1. Ga$_{8}$Cu$_{3}$Ca$_{3}$ [No. 12]: r²SCAN electron occupation of the 3d subshell per copper atom 9.7, centroid of the occupied Cu 3d PDOS (E$_{F}$ = 0) -3.34 eV, electron occupation of the 4s subshell per gallium atom 1.2, centroid of the occupied Ga 4s PDOS (E$_{F}$ = 0) -6.34 eV, electron occupation of the 4p subshell per gallium atom 2.4, centroid of the occupied Ga 4p PDOS (E$_{F}$ = 0) -3.13 eV
2. Y2Ni3GaSi4 [P-4m2]: r²SCAN electron occupation of the 4p subshell per gallium atom 2.4, centroid of the occupied Ga 4p PDOS (E$_{F}$ = 0) -4.88 eV, electron occupation of the 3p subshell per silicon atom 3.0, centroid of the occupied Si 3p PDOS (E$_{F}$ = 0) -3.93 eV
3. Ca$_{2}$Ba$_{2}$P$_{2}$O [No. 139]: r²SCAN+rVV10 electron occupation of the 5p subshell per barium atom 6.0, centroid of the occupied Ba 5p PDOS (E$_{VBM}$ = 0) -13.05 eV, electron occupation of the 3p subshell per phosphorus atom 4.9, centroid of the occupied P 3p PDOS (E$_{VBM}$ = 0) -1.09 eV, electron occupation of the 2p subshell per oxygen atom 5.4, centroid of the occupied O 2p PDOS (E$_{VBM}$ = 0) -3.29 eV
4. Zn$_{2}$CoLa$_{6}$ [No. 189]: r²SCAN electron occupation of the 5d subshell per lanthanum atom 2.5, centroid of the occupied La 5d PDOS (E$_{F}$ = 0) -1.17 eV, electron occupation of the 4f subshell per lanthanum atom 0.1, centroid of the occupied La 4f PDOS (E$_{F}$ = 0) -0.90 eV, electron occupation of the 3d subshell per cobalt atom 7.9, centroid of the occupied Co 3d PDOS (E$_{F}$ = 0) -1.51 eV
5. Ba5Re3O15(NO3) [P63cm]: r²SCAN electron occupation of the 5p subshell per barium atom 5.9, centroid of the occupied Ba 5p PDOS (E$_{VBM}$ = 0) -10.44 eV, electron occupation of the 5d subshell per rhenium atom 3.8, centroid of the occupied Re 5d PDOS (E$_{VBM}$ = 0) -4.86 eV, electron occupation of the 2p subshell per nitrogen atom 1.8, centroid of the occupied N 2p PDOS (E$_{VBM}$ = 0) -8.87 eV
6. NiCoSc$_{2}$ [No. 225]: r²SCAN electron occupation of the 3d subshell per scandium atom 2.0, centroid of the occupied Sc 3d PDOS (E$_{F}$ = 0) -2.04 eV, electron occupation of the 3d subshell per cobalt atom 7.9, centroid of the occupied Co 3d PDOS (E$_{F}$ = 0) -2.05 eV, electron occupation of the 3d subshell per nickel atom 8.8, centroid of the occupied Ni 3d PDOS (E$_{F}$ = 0) -2.47 eV
7. HfSc$_{3}$GeSi$_{7}$ [No. 25]: r²SCAN electron occupation of the 4p subshell per germanium atom 2.9, centroid of the occupied Ge 4p PDOS (E$_{F}$ = 0) -3.24 eV, electron occupation of the 3p subshell per silicon atom 2.8, centroid of the occupied Si 3p PDOS (E$_{F}$ = 0) -3.42 eV
8. monoclinic GaAsS4 [P21/c, #14]: r²SCAN+rVV10 electron occupation of the 4s subshell per gallium atom 1.0, centroid of the occupied Ga 4s PDOS (E$_{VBM}$ = 0) -7.46 eV, electron occupation of the 4p subshell per gallium atom 1.7, electron occupation of the 4s subshell per arsenic atom 1.4, centroid of the occupied As 4s PDOS (E$_{VBM}$ = 0) -12.70 eV, electron occupation of the 4p subshell per arsenic atom 2.7
9. Al$_{12}$Ta [No. 204]: r²SCAN electron occupation of the 5d subshell per tantalum atom 4.7, centroid of the occupied Ta 5d PDOS (E$_{F}$ = 0) -2.14 eV, electron occupation of the 3p subshell per aluminum atom 2.0, centroid of the occupied Al 3p PDOS (E$_{F}$ = 0) -3.76 eV
10. GaZnCu$_{4}$TiSc [No. 123]: r²SCAN electron occupation of the 3d subshell per zinc atom 9.9, centroid of the occupied Zn 3d PDOS (E$_{F}$ = 0) -7.23 eV, electron occupation of the 4s subshell per gallium atom 1.3, centroid of the occupied Ga 4s PDOS (E$_{F}$ = 0) -7.39 eV, electron occupation of the 4p subshell per gallium atom 3.0, centroid of the occupied Ga 4p PDOS (E$_{F}$ = 0) -3.47 eV
11. C$_{13}$H$_{23}$BrO [No. 4]: r²SCAN+rVV10 electron occupation of the 4p subshell per bromine atom 5.1, centroid of the occupied Br 4p PDOS (E$_{VBM}$ = 0) -1.63 eV
12. PdSr$_{10}$ [No. 12]: r²SCAN electron occupation of the 4d subshell per palladium atom 9.7, centroid of the occupied Pd 4d PDOS (E$_{F}$ = 0) -3.10 eV
13. SnMoTi$_{2}$ [No. 123]: r²SCAN electron occupation of the 5p subshell per tin atom 3.1, centroid of the occupied Sn 5p PDOS (E$_{F}$ = 0) -3.51 eV
14. Zn$_{4}$Au$_{3}$Cu$_{2}$ [No. 71]: r²SCAN electron occupation of the 3d subshell per copper atom 9.8, centroid of the occupied Cu 3d PDOS (E$_{F}$ = 0) -2.82 eV, electron occupation of the 5d subshell per gold atom 9.8, centroid of the occupied Au 5d PDOS (E$_{F}$ = 0) -5.06 eV, electron occupation of the 3d subshell per zinc atom 10, centroid of the occupied Zn 3d PDOS (E$_{F}$ = 0) -7.77 eV
15. CuLuSrTe$_{3}$ [No. 63]: r²SCAN+rVV10 electron occupation of the 5d subshell per lutetium atom 2.1, electron occupation of the 4f subshell per lutetium atom 14, centroid of the occupied Lu 4f PDOS (E$_{VBM}$ = 0) -5.52 eV, electron occupation of the 3d subshell per copper atom 9.8, centroid of the occupied Cu 3d PDOS (E$_{VBM}$ = 0) -2.36 eV, electron occupation of the 5s subshell per tellurium atom 1.8
16. La3Co4Ga4 [I-43m]: r²SCAN electron occupation of the 4s subshell per gallium atom 1.2, centroid of the occupied Ga 4s PDOS (E$_{F}$ = 0) -6.40 eV, electron occupation of the 4p subshell per gallium atom 2.3, centroid of the occupied Ga 4p PDOS (E$_{F}$ = 0) -2.21 eV
17. W$_{6}$TaTi [No. 123]: r²SCAN electron occupation of the 3d subshell per titanium atom 2.9, centroid of the occupied Ti 3d PDOS (E$_{F}$ = 0) -1.57 eV, electron occupation of the 5d subshell per tantalum atom 4.1, centroid of the occupied Ta 5d PDOS (E$_{F}$ = 0) -2.40 eV, electron occupation of the 5d subshell per tungsten atom 5.0, centroid of the occupied W 5d PDOS (E$_{F}$ = 0) -2.40 eV
18. Hg$_{4}$TeSe$_{3}$ [No. 31]: r²SCAN+rVV10 electron occupation of the 4p subshell per selenium atom 5.0, centroid of the occupied Se 4p PDOS (E$_{F}$ = 0) -2.70 eV
19. Zr12Co5Bi [Immm]: r²SCAN electron occupation of the 6p subshell per bismuth atom 3.7, centroid of the occupied Bi 6p PDOS (E$_{F}$ = 0) -3.69 eV
20. Sn$_{6}$Au$_{3}$Ba$_{2}$ [No. 189]: r²SCAN electron occupation of the 5p subshell per tin atom 2.8, centroid of the occupied Sn 5p PDOS (E$_{F}$ = 0) -3.15 eV
21. RhOsSc$_{2}$ [No. 225]: r²SCAN electron occupation of the 3d subshell per scandium atom 1.8, centroid of the occupied Sc 3d PDOS (E$_{F}$ = 0) -2.09 eV, electron occupation of the 5d subshell per osmium atom 7.3, centroid of the occupied Os 5d PDOS (E$_{F}$ = 0) -1.75 eV, electron occupation of the 4d subshell per rhodium atom 8.4, centroid of the occupied Rh 4d PDOS (E$_{F}$ = 0) -2.48 eV
22. NiTeSe [Pmn21]: r²SCAN electron occupation of the 3d subshell per nickel atom 8.7, centroid of the occupied Ni 3d PDOS (E$_{F}$ = 0) -2.84 eV, electron occupation of the 5s subshell per tellurium atom 1.9, centroid of the occupied Te 5s PDOS (E$_{F}$ = 0) -12.18 eV, electron occupation of the 5p subshell per tellurium atom 4.1, centroid of the occupied Te 5p PDOS (E$_{F}$ = 0) -4.14 eV
23. Ga$_{3}$PtPd$_{2}$Hf$_{3}$ [No. 174]: r²SCAN electron occupation of the 5d subshell per hafnium atom 2.9, centroid of the occupied Hf 5d PDOS (E$_{F}$ = 0) -2.78 eV, electron occupation of the 4d subshell per palladium atom 9.1, centroid of the occupied Pd 4d PDOS (E$_{F}$ = 0) -4.12 eV, electron occupation of the 5d subshell per platinum atom 8.8, centroid of the occupied Pt 5d PDOS (E$_{F}$ = 0) -4.41 eV
24. SrCdInGa2 [I-4m2]: r²SCAN electron occupation of the 4d subshell per cadmium atom 9.9, centroid of the occupied Cd 4d PDOS (E$_{F}$ = 0) -9.38 eV, electron occupation of the 5s subshell per indium atom 1.1, centroid of the occupied In 5s PDOS (E$_{F}$ = 0) -6.10 eV, electron occupation of the 5p subshell per indium atom 2.4, centroid of the occupied In 5p PDOS (E$_{F}$ = 0) -3.44 eV
25. CuRhLa [No. 74]: r²SCAN electron occupation of the 5d subshell per lanthanum atom 2.3, centroid of the occupied La 5d PDOS (E$_{F}$ = 0) -2.76 eV, electron occupation of the 4f subshell per lanthanum atom 0.2, centroid of the occupied La 4f PDOS (E$_{F}$ = 0) -2.15 eV, electron occupation of the 4d subshell per rhodium atom 8.4, centroid of the occupied Rh 4d PDOS (E$_{F}$ = 0) -2.44 eV
26. Zr$_{5}$Ge$_{3}$B [No. 193]: r²SCAN electron occupation of the 4d subshell per zirconium atom 3.1, centroid of the occupied Zr 4d PDOS (E$_{F}$ = 0) -2.02 eV, electron occupation of the 4s subshell per germanium atom 1.3, centroid of the occupied Ge 4s PDOS (E$_{F}$ = 0) -8.75 eV, electron occupation of the 4p subshell per germanium atom 3.0, centroid of the occupied Ge 4p PDOS (E$_{F}$ = 0) -2.66 eV
27. Mg$_{2}$Ge [No. 129]: r²SCAN electron occupation of the 4s subshell per germanium atom 1.7, centroid of the occupied Ge 4s PDOS (E$_{F}$ = 0) -8.46 eV, electron occupation of the 4p subshell per germanium atom 4.4, centroid of the occupied Ge 4p PDOS (E$_{F}$ = 0) -2.41 eV
28. Np4Ru7Ge6 [Im-3m]: r²SCAN electron occupation of the 4s subshell per germanium atom 1.2, centroid of the occupied Ge 4s PDOS (E$_{F}$ = 0) -9.09 eV, electron occupation of the 4p subshell per germanium atom 2.6, centroid of the occupied Ge 4p PDOS (E$_{F}$ = 0) -3.30 eV
29. K4TlPu3O12 [I4/m]: r²SCAN+U electron occupation of the 6d subshell per plutonium atom 1.6, centroid of the occupied Pu 6d PDOS (E$_{VBM}$ = 0) -3.73 eV, electron occupation of the 5f subshell per plutonium atom 4.8, centroid of the occupied Pu 5f PDOS (E$_{VBM}$ = 0) -2.33 eV, electron occupation of the 2p subshell per oxygen atom 4.5, centroid of the occupied O 2p PDOS (E$_{VBM}$ = 0) -2.75 eV
30. Sn$_{7}$Ni$_{2}$Ca$_{3}$ [No. 65]: r²SCAN electron occupation of the 3d subshell per nickel atom 9.0, centroid of the occupied Ni 3d PDOS (E$_{F}$ = 0) -2.05 eV, electron occupation of the 5s subshell per tin atom 1.6, centroid of the occupied Sn 5s PDOS (E$_{F}$ = 0) -7.35 eV, electron occupation of the 5p subshell per tin atom 3.0, centroid of the occupied Sn 5p PDOS (E$_{F}$ = 0) -2.87 eV
31. orthorhombic K2ZnCl4 [Pnma]: r²SCAN+rVV10 electron occupation of the 3p subshell per potassium atom 6.0, centroid of the occupied K 3p PDOS (E$_{VBM}$ = 0) -11.50 eV, electron occupation of the 3d subshell per zinc atom 10, centroid of the occupied Zn 3d PDOS (E$_{VBM}$ = 0) -4.85 eV, electron occupation of the 3p subshell per chlorine atom 5.7, centroid of the occupied Cl 3p PDOS (E$_{VBM}$ = 0) -1.22 eV
32. NaHgAuSe2 [Pccm]: r²SCAN+rVV10 electron occupation of the 5d subshell per mercury atom 10, centroid of the occupied Hg 5d PDOS (E$_{VBM}$ = 0) -6.31 eV, electron occupation of the 5d subshell per gold atom 9.6, centroid of the occupied Au 5d PDOS (E$_{VBM}$ = 0) -3.19 eV, electron occupation of the 4p subshell per selenium atom 4.9, centroid of the occupied Se 4p PDOS (E$_{VBM}$ = 0) -2.23 eV